## Zr6FeTe2 (P-62m)
AM05 results
density of states within about 0.2 eV of the Fermi level: 0.820 states/eV per atom

## BaAl2SnO6 (P4/mmm, tetragonal)
MS2 results
theoretical band gap: 0.00 eV

## La2O2S (P-3m1, trigonal), same cell size and shape as Ho2O2S
B3LYP results
theoretical smallest direct gap: 5.040 eV

## Ba2TaIrO6 (P4/mmm)
MACE-MPA-0 (machine-learned potential) results
lowest optical phonon at the zone centre (negative if imaginary): 65.02 cm⁻¹